Relaxed structures from a DFT study of these cases:
- C on O's site with added H near the interface of amorphous Al2O3 on β-Ga2O3(-201)
- C on O's site near the interface of amorphous Al2O3 on β-Ga2O3(-201)

They can include metastable forms and reference structures, such as a clean host or a free molecule. Learned potentials proposed many of the starting structures, and made any amorphous part.

A periodic cell (Al48CGa60O161, charge +1, net moment 1 μB), relaxed in r2SCAN:
270
Lattice="10.5862 0 0 0.3246 10.5813 0 0 0 25.3893" pbc="T T T"
Al 0.47 9.916 0.036
Ga 5.97 8.676 0.128
Ga 3.678 6.655 0.22
Ga 7.833 0.138 0.433
Ga 9.879 2.249 0.359
Ga 1.69 4.234 0.439
O 3.379 4.853 0.821
O 5.447 6.94 0.791
O 7.603 9.071 1.042
O 0.987 2.67 1.085
O 0.4 5.512 1.078
O 4.763 9.951 1.103
O 9.592 0.466 1.187
O 3.881 1.91 1.233
O 6.203 4.013 1.153
O 8.388 6.132 1.167
O 6.649 1.431 1.261
O 2.61 7.69 1.286
O 10.489 8.488 1.316
O 1.849 10.425 1.316
O 8.817 3.384 1.418
Ga 6.457 5.883 2.024
Ga 4.339 3.761 2.085
Ga 2.078 1.601 2.231
Ga 1.04 7.184 2.247
Ga 8.69 8.021 2.192
Ga 3.213 9.274 2.167
Ga 5.066 0.793 2.417
Ga 7.268 2.899 2.478
Ga 9.381 4.946 2.484
Ga 10.841 10.112 2.635
O 4.938 5.308 3.132
O 2.764 3.21 3.168
O 7.12 7.36 3.164
O 3.315 0.389 3.297
O 5.502 2.528 3.331
O 9.892 6.717 3.264
O 7.66 4.64 3.358
O 2.071 6.034 3.433
O 4.286 8.192 3.422
O 1.489 8.834 3.412
O 0.628 1.079 3.493
O 9.257 9.446 3.464
O 6.451 10.26 3.515
O 8.319 1.769 3.604
O 10.519 3.933 3.579
Ga 3.783 6.5 3.955
Ga 5.986 8.537 4.017
Ga 10.005 2.267 4.149
Ga 1.659 4.36 4.07
Ga 7.791 0.104 4.157
Ga 3.183 0.542 5.149
Ga 9.745 6.898 5.131
Ga 5.366 2.668 5.185
Ga 7.546 4.786 5.204
Ga 1.375 8.972 5.249
O 4.881 0.983 5.724
O 9.249 5.225 5.735
O 7.059 3.102 5.76
O 0.834 7.302 5.753
O 3.057 9.457 5.759
O 4.216 3.863 5.942
O 1.484 4.511 5.937
O 6.399 5.984 5.941
O 3.657 6.627 5.866
O 5.856 8.727 5.903
O 7.675 0.276 6
O 2.052 1.738 5.963
O 9.854 2.407 6
O 8.6 8.069 5.956
O 10.78 10.184 5.981
Ga 4.842 5.409 6.936
Ga 4.091 8.371 6.938
Ga 0.49 1.157 6.975
Ga 8.094 2.047 7.011
Ga 2.665 3.28 6.965
Ga 10.274 4.166 6.984
Ga 1.89 6.255 6.955
Ga 7.044 7.503 6.958
Ga 9.223 9.606 6.98
Ga 6.247 10.501 6.965
O 9.3 0.796 8.01
O 6.538 1.462 8.021
O 0.903 2.927 7.985
O 8.72 3.585 8.034
O 3.1 5.052 7.989
O 0.338 5.681 8.011
O 5.268 7.145 7.977
O 2.515 7.804 7.959
O 7.453 9.248 7.992
O 4.715 9.911 7.984
O 1.519 0.09 8.21
O 3.703 2.226 8.209
O 5.883 4.361 8.217
O 8.069 6.444 8.231
O 10.242 8.561 8.245
Ga 3.221 0.529 8.726
Ga 5.388 2.684 8.754
Ga 7.569 4.781 8.822
Ga 9.766 6.872 8.791
Ga 1.367 8.986 8.765
Ga 0.757 3.095 9.831
Ga 5.156 7.264 9.839
Ga 7.346 9.373 9.839
Ga 9.193 0.94 9.855
Ga 2.976 5.195 9.854
O 0.295 1.405 10.401
O 2.459 3.516 10.397
O 6.841 7.709 10.428
O 4.66 5.612 10.471
O 8.986 9.879 10.49
O 5.89 0.007 10.642
O 3.111 0.657 10.585
O 5.293 2.815 10.638
O 10.187 4.286 10.617
O 1.805 6.387 10.643
O 3.977 8.463 10.585
O 1.219 9.139 10.63
O 8.047 2.124 10.691
O 7.448 4.91 10.699
O 9.642 7.043 10.662
Ga 1.324 0.308 11.605
Ga 6.446 1.6 11.57
Ga 3.512 2.443 11.595
Ga 2.427 7.913 11.64
Ga 4.615 9.993 11.578
Ga 8.655 3.71 11.703
Ga 0.243 5.81 11.652
Ga 7.869 6.673 11.71
Ga 10.058 8.782 11.685
Ga 5.708 4.557 11.778
O 4.668 1.179 12.633
O 2.011 1.815 12.612
O 2.834 9.637 12.642
O 10.644 10.365 12.634
O 4.11 3.965 12.655
O 6.317 6.102 12.738
O 8.487 8.222 12.682
O 9.773 2.658 12.821
O 6.972 3.35 12.847
O 1.294 4.747 12.838
O 9.124 5.477 12.754
O 0.654 7.609 12.789
O 5.62 8.898 12.805
O 3.417 6.887 12.946
Ga 0.887 3.043 13.319
C 7.234 0.697 13.357
Ga 9.187 1.016 13.36
Ga 2.968 5.181 13.437
Ga 7.286 9.356 13.431
Ga 5.114 7.283 13.461
Al 4.629 1.108 14.397
Al 2.769 9.725 14.41
O 6.519 1.337 14.471
Al 9.207 5.535 14.554
Al 0.547 7.714 14.602
Al 7.077 3.27 14.762
O 4.444 10.084 14.881
O 8.765 3.902 15.057
O 0.229 6.039 15.101
O 1.356 0.291 15.152
O 9.24 1.138 15.224
O 0.952 2.964 15.159
O 5.73 4.43 15.2
O 2.144 8.266 15.178
O 3.688 2.276 15.343
O 2.952 5.08 15.251
O 8.015 6.639 15.294
O 5.329 7.334 15.316
O 7.285 9.393 15.331
O 9.963 8.81 15.453
Al 6.42 6.007 15.849
Al 1.994 1.727 15.979
Al 9.937 2.815 16.042
Al 4.104 3.908 16.089
Al 7.193 0.621 16.186
Al 5.543 9.002 16.183
Al 10.493 10.439 16.211
Al 1.423 5.218 16.425
Al 8.428 8.169 16.355
O 7.296 2.454 16.482
O 5.562 0.174 16.934
Al 2.31 8.369 16.991
O 0.132 1.489 17.145
O 10.576 4.208 17.128
O 3.943 9.065 17.261
O 8.702 10.479 17.315
O 2.653 4.185 17.396
O 6.866 5.289 17.381
O 1.498 6.824 17.35
O 6.755 8.116 17.375
O 1.04 9.562 17.449
O 2.636 1.087 17.554
O 5.04 3.538 17.683
O 9.294 7.158 17.68
Al 4.088 0.147 17.908
Al 6.866 3.42 17.949
Al 1.09 0.522 18.304
Al 8.205 5.889 18.336
Al 3.764 4.123 18.733
Al 0.307 7.379 18.705
O 8.482 4.139 18.775
Al 7.797 0.482 18.946
Al 10.249 4.058 18.851
O 6.672 1.902 19.056
Al 6.639 8.213 19.147
O 10.67 5.704 19.541
O 4.422 0.426 19.641
O 2.1 7.899 19.613
O 4.146 5.554 19.671
O 7.509 6.735 19.723
O 4.93 8.314 19.72
O 0.483 2.845 19.834
O 7.549 9.577 19.762
O 10.298 8.563 19.918
O 1.177 0.17 19.958
O 9.15 0.664 19.97
O 3.488 2.913 19.99
Al 3.597 7.17 20.137
Al 5.256 2.067 20.239
Al 1.948 3.041 20.824
Al 1.243 9.091 20.839
Al 4.439 9.704 20.794
Al 10.548 1.247 20.947
O 5.834 3.705 20.933
Al 9.081 9.554 20.925
Al 5.03 5.279 21.331
Al 0.321 5.776 21.299
Al 7.993 6.458 21.414
O 1.668 4.63 21.661
O 9.238 5.19 21.826
O 4.086 6.839 21.815
O 2.932 9.409 21.753
O 5.448 1.453 21.933
O 8.657 7.992 21.944
O 10.628 10.195 21.944
O 1.571 1.802 21.964
O 0.905 7.282 21.987
O 6.405 6.22 22.074
O 5.558 9.297 22.086
O 9.51 2.181 22.256
O 8.162 10.509 22.344
Al 5.619 3.107 22.746
O 4.29 4.365 22.734
Al 6.173 0.048 22.754
Al 5.485 7.623 22.837
Al 8.897 3.705 22.913
Al 9.271 0.622 23.244
Al 2.657 4.74 23.166
O 7.194 3.681 23.483
Al 3.103 9.392 23.554
Al 1.74 1.704 23.693
Al 0.981 7.346 23.724
Al 8.628 8.268 23.697
O 6.918 7.94 24.001
O 3.058 0.513 24.097
O 2.065 3.393 24.151
O 2.198 6.112 24.21
O 9.87 7.018 24.242
O 4.268 8.145 24.19
O 1.527 8.929 24.256
O 0.242 1.007 24.37
O 5.272 2.39 24.389
O 9.756 4.13 24.418
O 9.42 9.705 24.421
O 6.199 10.48 24.504
O 8.262 1.657 24.683
Al 4.488 0.953 25.148
Al 6.811 2.864 25.146
Al 9.584 5.642 25.307

A periodic cell (Al48CGa60O161, charge -1, net moment 1 μB), relaxed in r2SCAN:
270
Lattice="10.5862 0 0 0.3246 10.5813 0 0 0 25.3893" pbc="T T T"
Al 0.46 9.937 0.027
Ga 5.969 8.683 0.124
Ga 3.677 6.66 0.22
Ga 9.876 2.257 0.346
Ga 7.827 0.147 0.417
Ga 1.689 4.237 0.448
O 3.379 4.857 0.823
O 5.449 6.941 0.783
O 7.606 9.077 1.031
O 0.983 2.671 1.083
O 0.399 5.519 1.07
O 4.763 9.955 1.103
O 9.591 0.47 1.175
O 3.879 1.913 1.24
O 6.203 4.023 1.163
O 8.388 6.136 1.161
O 6.651 1.437 1.264
O 2.608 7.696 1.282
O 10.489 8.493 1.305
O 1.849 10.43 1.311
O 8.806 3.39 1.402
Ga 6.455 5.884 2.026
Ga 4.34 3.763 2.092
Ga 2.078 1.602 2.232
Ga 8.692 8.025 2.183
Ga 3.213 9.277 2.172
Ga 1.04 7.189 2.25
Ga 5.067 0.793 2.426
Ga 7.27 2.899 2.489
Ga 9.38 4.949 2.482
Ga 10.843 10.113 2.628
O 4.938 5.311 3.13
O 2.762 3.213 3.161
O 7.121 7.361 3.15
O 3.315 0.385 3.298
O 5.502 2.528 3.335
O 9.896 6.719 3.255
O 7.665 4.641 3.358
O 2.078 6.027 3.421
O 4.294 8.182 3.407
O 1.489 8.833 3.405
O 9.259 9.447 3.447
O 0.63 1.078 3.482
O 6.462 10.249 3.498
O 8.335 1.759 3.586
O 10.529 3.924 3.556
Ga 3.785 6.496 3.967
Ga 5.99 8.533 4.02
Ga 1.661 4.359 4.078
Ga 7.796 0.099 4.157
Ga 10.014 2.264 4.154
Ga 9.752 6.894 5.134
Ga 3.19 0.527 5.164
Ga 5.375 2.655 5.201
Ga 7.56 4.777 5.216
Ga 1.376 8.962 5.254
O 4.899 0.958 5.696
O 7.081 3.081 5.728
O 9.275 5.209 5.702
O 0.855 7.278 5.724
O 3.071 9.427 5.726
O 4.221 3.85 5.942
O 1.495 4.493 5.936
O 6.405 5.97 5.941
O 3.666 6.608 5.865
O 8.602 8.067 5.937
O 5.863 8.708 5.892
O 7.686 0.264 5.989
O 2.059 1.727 5.96
O 9.877 2.395 5.992
O 10.787 10.177 5.969
Ga 4.093 8.354 6.941
Ga 0.502 1.141 6.997
Ga 8.108 2.038 7.012
Ga 2.679 3.256 6.991
Ga 10.293 4.156 6.986
Ga 4.855 5.388 6.96
Ga 1.897 6.241 6.963
Ga 7.053 7.496 6.969
Ga 9.229 9.599 6.993
Ga 6.252 10.488 6.972
O 2.516 7.792 7.942
O 4.699 9.899 7.942
O 9.315 0.785 7.996
O 6.54 1.457 7.977
O 0.919 2.911 7.997
O 8.727 3.599 7.972
O 3.106 5.03 7.99
O 0.344 5.678 7.991
O 5.274 7.13 7.977
O 7.458 9.236 7.982
O 1.55 0.062 8.198
O 3.732 2.186 8.201
O 5.902 4.318 8.205
O 8.092 6.423 8.198
O 10.27 8.53 8.208
Ga 3.245 0.502 8.777
Ga 5.409 2.647 8.798
Ga 7.585 4.763 8.819
Ga 9.775 6.86 8.806
Ga 1.377 8.97 8.785
Ga 9.174 0.95 9.864
Ga 0.782 3.056 9.869
Ga 2.98 5.16 9.87
Ga 5.165 7.268 9.857
Ga 7.317 9.389 9.856
O 0.295 1.365 10.393
O 2.495 3.471 10.397
O 4.677 5.589 10.428
O 6.861 7.701 10.409
O 9.01 9.844 10.421
O 5.744 0.009 10.456
O 8.025 2.242 10.471
O 3.074 0.642 10.618
O 10.213 4.274 10.606
O 1.82 6.353 10.646
O 3.976 8.451 10.59
O 1.235 9.098 10.631
O 5.293 2.776 10.658
O 7.476 4.944 10.667
O 9.667 7.017 10.658
Ga 6.489 1.521 11.535
Ga 1.34 0.292 11.633
Ga 4.628 10 11.628
Ga 3.513 2.413 11.681
Ga 8.66 3.674 11.657
Ga 5.704 4.552 11.729
Ga 0.251 5.786 11.684
Ga 7.883 6.647 11.716
Ga 2.441 7.887 11.658
Ga 10.058 8.769 11.702
O 1.956 1.829 12.634
O 4.611 1.158 12.705
O 6.951 3.418 12.73
O 4.124 3.967 12.665
O 6.311 6.097 12.706
O 8.525 8.142 12.691
O 2.87 9.606 12.665
O 10.747 10.293 12.659
C 7.469 0.51 12.783
O 9.739 2.625 12.817
O 1.303 4.702 12.847
O 9.132 5.424 12.773
O 0.685 7.54 12.781
O 5.643 8.892 12.812
O 3.446 6.85 12.942
Ga 9.199 0.93 13.332
Ga 0.821 3.03 13.401
Ga 7.346 9.384 13.39
Ga 2.966 5.16 13.458
Ga 5.139 7.281 13.472
Al 2.806 9.732 14.431
Al 4.676 1.195 14.49
Al 6.903 3.374 14.509
Al 9.146 5.483 14.593
Al 0.568 7.641 14.59
O 6.31 1.748 14.984
O 4.466 10.14 14.953
O 8.553 3.862 15.091
O 0.197 5.971 15.116
O 1.324 0.244 15.167
O 9.141 1.018 15.217
O 0.767 2.933 15.235
O 5.675 4.511 15.21
O 2.175 8.232 15.152
O 2.892 5.046 15.27
O 8.021 6.656 15.327
O 5.327 7.356 15.323
O 7.266 9.441 15.282
O 3.547 2.299 15.358
O 10.005 8.753 15.403
Al 6.435 6.054 15.912
Al 1.879 1.721 16.015
Al 7.332 0.65 16.089
Al 4.077 3.888 16.089
Al 9.651 2.706 16.208
Al 5.582 9.04 16.164
Al 10.521 10.358 16.166
Al 1.36 5.143 16.437
Al 8.46 8.293 16.405
Al 2.356 8.301 16.951
O 5.669 0.12 17.076
O 0.14 1.377 17.145
O 7.978 2.227 17.102
O 10.476 4.173 17.188
O 8.742 10.192 17.231
O 1.52 6.775 17.348
O 3.961 9.039 17.269
O 2.646 4.157 17.43
O 6.922 5.237 17.397
O 6.751 8.058 17.351
O 1.056 9.443 17.462
O 2.631 1.033 17.556
O 5.093 3.506 17.67
O 9.315 7.189 17.701
Al 4.114 0.133 17.914
Al 6.973 3.4 18.09
Al 1.105 0.415 18.283
Al 8.202 5.948 18.352
Al 3.807 4.107 18.719
Al 0.329 7.427 18.675
Al 7.796 0.558 18.785
Al 10.214 4.108 18.915
O 8.461 4.262 18.992
Al 6.632 8.275 19.11
O 6.619 1.921 19.186
O 10.711 5.748 19.556
O 2.106 7.904 19.64
O 4.369 0.438 19.673
O 4.172 5.553 19.665
O 7.483 6.807 19.722
O 4.928 8.334 19.723
O 7.544 9.644 19.696
O 9.134 0.694 19.887
O 0.456 2.881 19.872
O 10.299 8.585 19.921
O 1.165 0.174 19.958
O 3.486 2.939 20.01
Al 3.611 7.171 20.112
Al 5.21 2.062 20.285
Al 1.936 3.069 20.824
Al 1.228 9.104 20.848
Al 9.049 9.614 20.848
Al 4.41 9.708 20.797
Al 10.52 1.278 20.891
O 5.812 3.717 20.987
Al 5.029 5.295 21.343
Al 0.328 5.823 21.301
Al 7.988 6.497 21.39
O 1.666 4.66 21.677
O 9.241 5.241 21.841
O 4.087 6.859 21.804
O 2.912 9.429 21.775
O 8.639 8.036 21.922
O 10.595 10.244 21.918
O 5.388 1.474 21.988
O 1.573 1.825 21.961
O 0.899 7.324 22.007
O 6.409 6.238 22.078
O 5.539 9.316 22.091
O 9.492 2.212 22.239
O 8.139 10.552 22.32
Al 6.156 0.069 22.748
Al 5.606 3.135 22.772
O 4.291 4.413 22.781
Al 5.482 7.64 22.826
Al 8.89 3.739 22.897
Al 9.261 0.644 23.209
Al 2.647 4.759 23.177
O 7.194 3.705 23.501
Al 3.102 9.41 23.561
Al 1.738 1.718 23.682
Al 0.975 7.37 23.738
Al 8.623 8.291 23.67
O 6.916 7.961 23.994
O 3.055 0.53 24.109
O 2.061 3.405 24.158
O 2.191 6.133 24.22
O 9.861 7.04 24.242
O 4.266 8.156 24.192
O 1.524 8.951 24.264
O 0.236 1.026 24.359
O 5.273 2.418 24.418
O 9.756 4.145 24.409
O 9.412 9.726 24.401
O 6.201 10.497 24.506
O 8.258 1.67 24.679
Al 4.491 0.97 25.153
Al 6.823 2.882 25.157
Al 9.583 5.655 25.299

A periodic cell (Al48CGa60O161, charge +2, net moment 2 μB), relaxed in r2SCAN:
270
Lattice="10.5862 0 0 0.3246 10.5813 0 0 0 25.3893" pbc="T T T"
Al 0.47 9.916 0.035
Ga 5.971 8.674 0.128
Ga 3.68 6.652 0.218
Ga 7.833 0.136 0.43
Ga 9.882 2.247 0.359
Ga 1.692 4.231 0.438
O 3.379 4.851 0.821
O 5.447 6.939 0.791
O 7.604 9.07 1.044
O 0.989 2.668 1.087
O 0.402 5.51 1.079
O 4.765 9.949 1.102
O 9.592 0.464 1.187
O 3.883 1.908 1.231
O 6.206 4.011 1.151
O 8.389 6.13 1.166
O 6.651 1.429 1.259
O 2.611 7.686 1.284
O 10.489 8.486 1.315
O 1.85 10.423 1.315
O 8.821 3.38 1.42
Ga 6.459 5.879 2.019
Ga 4.341 3.757 2.08
Ga 2.08 1.597 2.228
Ga 1.04 7.179 2.24
Ga 8.691 8.018 2.189
Ga 3.215 9.271 2.159
Ga 5.069 0.789 2.411
Ga 7.27 2.895 2.473
Ga 9.383 4.942 2.48
Ga 10.842 10.108 2.633
O 4.941 5.303 3.131
O 2.768 3.204 3.17
O 7.123 7.354 3.165
O 3.317 0.385 3.294
O 5.505 2.523 3.328
O 9.893 6.711 3.263
O 7.663 4.634 3.357
O 2.068 6.034 3.437
O 4.283 8.193 3.424
O 1.489 8.829 3.409
O 0.629 1.073 3.497
O 9.259 9.441 3.469
O 6.448 10.26 3.519
O 8.316 1.769 3.61
O 10.516 3.932 3.586
Ga 3.784 6.496 3.942
Ga 5.987 8.534 4.007
Ga 10.005 2.263 4.142
Ga 1.66 4.356 4.061
Ga 7.791 0.101 4.151
Ga 3.185 0.535 5.14
Ga 9.748 6.889 5.124
Ga 5.37 2.66 5.176
Ga 7.549 4.777 5.197
Ga 1.376 8.964 5.24
O 4.878 0.981 5.735
O 9.246 5.223 5.748
O 7.055 3.1 5.773
O 0.831 7.3 5.765
O 3.053 9.457 5.769
O 4.222 3.853 5.943
O 1.485 4.504 5.933
O 6.403 5.976 5.939
O 3.659 6.623 5.862
O 5.858 8.722 5.901
O 7.675 0.27 6.001
O 2.055 1.727 5.964
O 9.853 2.399 6
O 8.605 8.056 5.962
O 10.784 10.173 5.988
Ga 4.845 5.404 6.92
Ga 1.896 6.245 6.943
Ga 7.046 7.493 6.948
Ga 4.096 8.362 6.926
Ga 0.492 1.149 6.964
Ga 8.095 2.037 7.006
Ga 2.666 3.274 6.95
Ga 10.276 4.154 6.976
Ga 9.224 9.597 6.971
Ga 6.248 10.491 6.957
O 9.297 0.786 8.014
O 6.542 1.452 8.034
O 0.902 2.917 7.982
O 3.104 5.045 7.981
O 0.348 5.663 8.02
O 5.273 7.14 7.973
O 2.526 7.789 7.966
O 7.456 9.238 7.989
O 4.72 9.899 7.99
O 8.727 3.567 8.052
O 1.512 0.091 8.219
O 3.693 2.227 8.213
O 5.88 4.366 8.22
O 8.063 6.439 8.245
O 10.236 8.558 8.257
Ga 3.223 0.523 8.704
Ga 5.382 2.687 8.722
Ga 1.371 8.976 8.74
Ga 7.571 4.769 8.814
Ga 9.77 6.859 8.768
Ga 0.75 3.086 9.818
Ga 2.974 5.193 9.834
Ga 5.165 7.253 9.825
Ga 7.357 9.354 9.827
Ga 9.194 0.923 9.85
O 0.286 1.402 10.419
O 2.447 3.52 10.396
O 6.845 7.702 10.441
O 4.655 5.611 10.47
O 8.987 9.867 10.504
O 3.115 0.652 10.573
O 5.289 2.823 10.623
O 1.81 6.377 10.648
O 4.004 8.447 10.612
O 1.234 9.128 10.617
O 6.222 10.564 10.646
O 10.185 4.253 10.653
O 7.444 4.88 10.709
O 9.647 7.019 10.654
O 8.055 2.082 10.751
Ga 6.409 1.588 11.517
Ga 1.352 0.299 11.57
Ga 3.502 2.454 11.574
Ga 0.252 5.793 11.648
Ga 2.438 7.9 11.637
Ga 10.092 8.749 11.636
Ga 4.619 9.988 11.571
Ga 8.652 3.69 11.727
Ga 7.88 6.643 11.684
Ga 5.698 4.566 11.767
O 4.664 1.184 12.614
O 2.013 1.808 12.607
O 2.845 9.636 12.635
O 10.665 10.321 12.627
O 4.113 3.962 12.655
O 6.321 6.112 12.729
O 8.535 8.2 12.677
O 1.296 4.742 12.845
O 9.121 5.466 12.761
O 0.668 7.601 12.784
O 5.677 8.942 12.838
O 9.75 2.621 12.866
O 6.979 3.339 12.899
O 3.431 6.894 12.951
Ga 0.886 3.039 13.308
C 7.158 0.758 13.386
Ga 9.284 0.952 13.407
Ga 2.973 5.186 13.437
Ga 5.125 7.301 13.452
Ga 7.356 9.253 13.489
Al 4.556 1.127 14.372
O 6.476 1.258 14.444
Al 2.741 9.735 14.403
Al 9.207 5.567 14.56
Al 0.545 7.73 14.599
Al 7.074 3.377 14.788
O 4.411 10.106 14.877
O 1.327 0.314 15.127
O 0.938 2.966 15.149
O 8.771 3.942 15.093
O 0.226 6.061 15.105
O 9.166 1.113 15.229
O 5.713 4.502 15.21
O 2.941 5.101 15.248
O 2.131 8.285 15.187
O 3.671 2.307 15.335
O 8.004 6.673 15.288
O 5.322 7.38 15.307
O 7.305 9.423 15.331
O 9.95 8.821 15.456
Al 6.408 6.069 15.889
Al 1.981 1.734 15.968
Al 9.954 2.869 16.06
Al 4.091 3.941 16.1
Al 7.182 0.632 16.207
Al 5.508 9.025 16.191
Al 10.452 10.442 16.253
O 7.23 2.469 16.429
Al 1.431 5.254 16.435
Al 8.438 8.167 16.384
O 5.546 0.181 16.922
Al 2.291 8.399 17.006
O 0.093 1.508 17.134
O 10.6 4.232 17.136
O 3.927 9.09 17.263
O 8.695 10.489 17.326
O 2.662 4.222 17.4
O 6.877 5.3 17.387
O 1.487 6.851 17.352
O 6.746 8.121 17.36
O 2.614 1.112 17.546
O 1.027 9.6 17.451
O 5.036 3.552 17.678
O 9.294 7.158 17.687
Al 4.07 0.172 17.912
Al 6.855 3.426 17.943
Al 1.068 0.563 18.318
Al 8.22 5.88 18.354
Al 3.767 4.137 18.741
O 8.492 4.118 18.748
Al 0.312 7.377 18.728
Al 10.261 4.056 18.858
Al 7.799 0.487 18.969
O 6.672 1.903 19.034
Al 6.637 8.212 19.151
O 10.659 5.703 19.547
O 4.421 0.436 19.637
O 2.096 7.901 19.607
O 4.152 5.567 19.67
O 7.511 6.734 19.725
O 4.927 8.323 19.712
O 0.503 2.833 19.815
O 7.552 9.575 19.758
O 10.298 8.568 19.92
O 1.186 0.172 19.96
O 9.165 0.669 19.966
O 3.491 2.917 19.984
Al 3.596 7.179 20.144
Al 5.256 2.075 20.238
Al 1.955 3.039 20.827
Al 1.246 9.094 20.845
Al 4.443 9.712 20.795
O 5.839 3.71 20.92
Al 9.085 9.551 20.937
Al 10.558 1.243 20.961
Al 5.033 5.283 21.332
Al 0.319 5.775 21.31
Al 7.993 6.459 21.422
O 1.667 4.628 21.658
O 9.236 5.188 21.825
O 4.088 6.843 21.816
O 2.936 9.407 21.75
O 5.454 1.455 21.925
O 8.66 7.992 21.948
O 10.632 10.194 21.946
O 1.574 1.802 21.964
O 0.908 7.284 21.985
O 6.405 6.222 22.075
O 5.565 9.299 22.08
O 9.516 2.182 22.254
O 8.166 10.517 22.335
Al 5.621 3.107 22.744
O 4.289 4.36 22.723
Al 6.177 0.05 22.754
Al 5.486 7.627 22.84
Al 8.899 3.702 22.915
Al 9.269 0.626 23.25
Al 2.659 4.738 23.166
O 7.194 3.68 23.478
Al 3.105 9.392 23.555
Al 1.742 1.703 23.696
Al 0.985 7.347 23.724
Al 8.63 8.263 23.705
O 6.92 7.94 24.001
O 3.06 0.512 24.094
O 2.067 3.392 24.151
O 2.203 6.112 24.207
O 9.875 7.015 24.241
O 4.271 8.148 24.19
O 1.528 8.93 24.255
O 0.243 1.007 24.37
O 5.273 2.389 24.384
O 9.759 4.128 24.418
O 9.418 9.705 24.42
O 6.204 10.48 24.503
O 8.264 1.657 24.679
Al 4.49 0.952 25.145
Al 6.811 2.863 25.142
Al 9.586 5.64 25.306
